Computed values

SrMg12Zn23O36 in No. 8 by r2SCANh => ΔHf -2.1 eV per atom
ZnMnO(AsO4) in No. 62 by r2SCAN+U => ΔHf -1.7 eV per atom
wolframite-type scandium orthotantalate, substitutional arsenic impurity at the oxygen site (AsO) by r2SCAN, against HSE06's band edges => defect emission peak energy 2.48 eV, classical capture barrier 1.63 eV
aluminium tetraoxycarbide in No. 36 by r²SCAN => high-frequency dielectric constant ε∞ (r2SCAN) 3.14
(001) Mg2PdCd2 surface in No. 139 by r²SCAN => γ_surf 0.8 J/m2
CsSmO2 in No. 194 by HSE06 (remark: 4f levels left out) => calculated energy gap 4.2 eV
MgTe in F-43m by r2SCAN+rVV10 => crystallographic density Dx 3.77 g/cm3, cohesion energy 3.18 eV per atom; vs measured: MgTe (phase not stated): cohesive energy = 571 kJ/mol (heats of formation); MgTe (wurtzite, P63mc): density = 3.86 g/cm³ (calculated density)
ZrNbSb in No. 139 by r²SCAN => crystallographic density Dx 7.99 g/cm3, energy above the convex hull of competing phases -10 meV atom⁻¹, cohesion energy 5.52 eV per atom, DOS at EF 0.58 per eV per atom
Ta6CN2 in P-31m, (21-31) surface by r²SCAN => γ_surf 3.0 J/m2
Ti6AlSn in No. 187 by r²SCAN => crystallographic density Dx 5.21 g/cm3, energy above the convex hull of competing phases 15 meV atom⁻¹, cohesion energy 4.65 eV per atom, DOS at EF 0.66 per eV per atom
Ti3BiTe in No. 129 by r²SCAN => net magnetic moment μ 0.0 Bohr magnetons per atom
Cs12SrHg11Sb12Se36 in No. 8 by HSEsol => calculated energy gap 1.8 eV
Gd15LuCu16O48 in R3 by HSE06 => crystallographic density Dx 8.27 g/cm3, energy above the convex hull of competing phases 127 meV atom⁻¹
SrO3 in No. 41 by HSE06 => calculated min. direct gap 4.48 eV, calculated energy gap including spin-orbit interaction 4.48 eV
Ba16Co15MnO48 in No. 2 by r2SCAN+U (remark: the magnetic order is undecided) => net magnetic moment μ 0.0 Bohr magnetons per atom
SnV4O12 in No. 13 by HSE06 => calculated energy gap 4.0 eV
spinel CuTi2S4 in Fd-3m by PBEsol => shear modulus of elasticity 37 GPa, E 100 GPa
VRuP in No. 62, spin-restricted by r²SCAN => ΔHf -0.7 eV per atom
(110) CsCl-type SmZn surface by r²SCAN => work function φ 3.3 eV
(111) Cs2NaAsBr6 surface in No. 225 by band alignment (HSE06, as a correction to r2SCAN+rVV10) (remark: about 1.0 eV less on a face of like energy) => energy difference EC − E(H⁺/H₂) at pH 7 (HSE06, vacuum scale) 1.59 eV
barium hexathiodiphosphate(IV) in No. 14 by an estimate of Ce³⁺'s light (r2SCAN+U ΔSCF and a learned potential's force constants) => estimated Ce³⁺ Stokes shift 0.17 eV, estimated FWHM of each of the two Ce³⁺ emission bands at room temperature 161 meV
(001) SbS2 surface in No. 12 by band alignment in G0W0 (on r2SCAN's bands) => quasiparticle ionisation energy (IE) from G_0W_0 5.76 eV, electron affinity χ of the lowest-energy surface from G_0W_0 4.12 eV
ordered Sn0.5Ge0.5O2 in No. 65 by HSE06 with spin-orbit coupling where it matters => electron effective mass m* 0.25 m0
Ba2ZnAs2 in Ibam, (130) surface by r²SCAN => γ_surf 0.5 J/m2
Mg2Ni3Si in R-3m, (01-12) surface, no spin by r2SCAN+rVV10 => γ_surf 2.1 J/m2
Sr2Hf3O8 in No. 12, cobalt in an interstitial position (Co_i) by the study of a defect (r2SCAN, against HSE06's band edges) => defect formation energy E_f (EF at midgap, most favorable chemical potentials) 1.62 eV, formation energy of the interstitial with the Fermi level at midgap, referenced to the pure element 1.62 eV
(210) Ti6AuSb surface in No. 200 by r²SCAN => γ_surf 1.9 J/m2
ErPt2Si2 in P4/nmm by r²SCAN => ΔHf -1.1 eV per atom
Cu2ZnIn2S5 in C2221 by HSE06 => calculated min. direct gap 1.49 eV, calculated energy gap including spin-orbit interaction 1.48 eV
Nb2Te2S in No. 11 by r²SCAN => calculated energy gap 0.0 eV
zinc-blende boron antimonide, spin-restricted by r2SCAN+rVV10 => ΔHf 0.3 eV per atom
Ga2Ti7O6 in No. 12 by r²SCAN => shear modulus of elasticity 103 GPa, E 259 GPa